First-principles data

Formula & Space group & Case & Functional & Remark & Result \\
\hline
Ru2Co3NiAl6 & Pmmm & neutral Al-on-Co antisite (site 1 of 2), 24-atom cell, from the pure elements & HSE06 & doubtful: it includes the strain energy of another functional's geometry & defect formation energy -0.14 eV \\
NbNi2Al3 & P4/mmm & (110) surface, 6.0 Å film & PBEsol & - & surface energy 1.96 J/m² \\
Ca$_4$PBr$_5$ & C2/m & - & MGGAC & - & mean electron mass 0.59 electron masses \\
MgRuO4 & P21/c & - & r²SCAN & - & lattice constant a 5.589 Å; lattice constant b 4.525 Å; lattice constant c 5.494 Å; density 4.966 g/cm³; mean distance to the nearest neighbour 1.897 Å; β of the conventional cell 114.3 ° \\
VGe & P213 & (001) surface, 4.8 Å film & rMS-RPBEl & - & density of states within about 0.2 eV of the Fermi level 0.688 states/eV per atom \\
TaRuRhGa & I-4m2 & (100) surface, 6.2 Å film & AM05 & - & work function 4.27 eV \\
(110)-oriented Rb$_2$CdZn$_2$O$_4$ surface & C2/m & slab thickness = 9.8 Å & r²SCAN & - & electron affinity 2.07 eV \\
(010)-oriented ordered Ga$_{0.5}$Al$_{0.5}$P$_{0.5}$Sb$_{0.5}$ surface & Cm & slab thickness = 8.2 Å & HSE06 & - & surface energy 0.54 J/m² \\
(100)-oriented Ba$_4$LaO$_5$ surface & I4 & slab thickness = 4.3 Å & HSE06 & - & density of states within about 0.2 eV of the Fermi level 0.243 states/eV per atom \\
Cs$_2$AuBi & Cmcm & neutral antisite bismuth on the gold sublattice (BiAu), 32-atom supercell & TPSSh & - & computed widest gap near the Fermi level 0.973 eV; computed gap between filled and empty levels 0.973 eV \\
HfAs & R3m & neutral interstitial carbon atom (C$_{i}$), hafnium-rich, 28 atoms/cell & optB88-vdW & doubtful: it includes the strain energy of another functional's geometry & defect formation energy 2.69 eV \\
(11$\bar{2}$0)-oriented Ag$_5$Al$_3$ surface & R3m & slab thickness = 7.3 Å & HSE06 & - & computed band gap 0.00 eV \\
Cd3Zn3Se2Te4 & P3m1 & Mn substituting for Zn (site 2 of 3), 1 in 9 & r²SCAN & - & computed widest gap near the Fermi level 0.636 eV; computed gap between filled and empty levels 0.636 eV \\
Sr$_2$Mg$_2$Zn$_3$CuSi$_4$ & Cm & - & HSE06 & - & computed band gap 0.00 eV \\
(100)-oriented ordered Hg$_{0.5}$Zn$_{0.5}$Te surface & Pna2$_1$ & slab thickness = 3.8 Å & vdW-DF-C09 & - & computed band gap 1.73 eV \\
VTaO4 & P21/c & (001) surface, 7.5 Å film & r²SCAN+D3(BJ) & doubtful: it includes the strain energy of another functional's geometry & surface energy 1.80 J/m² \\
Sc$_7$As$_2$Te$_2$ & Imm2 & - & r²SCAN & - & lattice constant a 3.865 Å; lattice constant b 14.38 Å; lattice constant c 8.749 Å \\
NaH$_2$S$_2$O$_4$ & C2 & - & HSE06 & doubtful: two programs disagree under PBEsol & lattice constant a 15.19 Å \\
ordered Mg$_{0.5}$Zn$_{0.5}$La$_2$ & P4/mmm & neutral antisite magnesium on the zinc sublattice (MgZn), 24-atom supercell & PBEsol & - & density of states within about 0.4 eV of the Fermi level 1.183 states/eV per atom \\
Ti3VO8 & P2/m & S substituting for O (site 4 of 4), 1 in 32 & PBEsol & - & density of states within about 0.4 eV of the Fermi level 0.212 states/eV per atom; spin polarisation near the Fermi level 76.99 %; net spin moment of the cell 4 μB; largest spin moment on one atom 0.921 μB \\
Hf3Zr2C5 & I4/mmm & - & PBEsol & - & energy of formation -0.97 eV per atom \\
SrGaN & P4/nmm & (100) surface, 5.7 Å film & HSEsol & doubtful: this k-mesh is coarse for a metal & electron affinity 3.26 eV \\
(10$\bar{1}$0)-oriented Rh$_2$Ga$_2$Ge surface & P$\bar{3}$m1 & slab thickness = 14.3 Å & AM05 & - & density of states within about 0.2 eV of the Fermi level 0.535 states/eV per atom \\
Ni8InSn2 & Immm & neutral In-on-Sn antisite, 33-atom cell, from the pure elements & r²SCAN & - & defect formation energy 0.35 eV \\
Sc$_3$Pt$_2$Al & C2/m & cadmium substituting for aluminum (CdAl), sublattice concentration 1/6 & SG4 & - & density of states within about 0.4 eV of the Fermi level 0.629 states/eV per atom \\
Ti$_5$MoCu$_2$ & I4/mmm & - & PET-MAD-S 1.6 (machine-learned potential) & - & energy of formation -0.08 eV per atom \\
LaPt$_2$Zn$_2$ & I4/mmm & - & LDA & - & density of states within about 0.4 eV of the Fermi level 0.458 states/eV per atom \\
Ag$_2$CO$_3$ & P2$_1$/m & platinum substituting for silver (PtAg), sublattice concentration 1/12 & TASK & - & net spin moment of the cell 1.001 μB; largest spin moment on one atom 0.445 μB \\
(110)-oriented Ru$_2$Rh$_2$NiAl$_5$ surface & P4mm & slab thickness = 8.4 Å & r²SCAN & - & density of states within about 0.2 eV of the Fermi level 0.444 states/eV per atom \\
ordered CuGaTe$_{1.5}$S$_{0.5}$ & C2 & - & TASK & - & hole mass (harmonic mean over directions) 0.302 m_e \\
Zr$_2$TiVN$_4$ & R3m & iron substituting for vanadium (Fe$_{V}$), sublattice concentration 1/4 & r²SCAN+rVV10 & doubtful: the cells may be in different spin or electronic states, so their differences needn't come from the stated change & density of states within about 0.4 eV of the Fermi level 0.393 states/eV per atom \\
BaNiO3 & P63mc, No. 186 & substitutional Ti on the Ni site, 1 out of 6 & mTASK & - & computed widest gap near the Fermi level 2.093 eV; computed gap between filled and empty levels 2.093 eV \\